Simulation summary

SCAN predicts that Ba2Sr2SiGe in P-4m2 (remark: doubtful: it includes the strain energy of another functional's geometry) has an energy of mixing from BaSrSi and BaSrGe in the F-43m structure of -0.086 meV/atom.